DFT results

1. NdPtGa(100) surface (space group Pnma, #62), top layer Nd, then Ga: r2SCAN workfunction 2.54 eV
2. CuIrSiS4(101) surface (space group Imma, #74), top layer Cu, then 3 S: r2SCAN workfunction 6.05 eV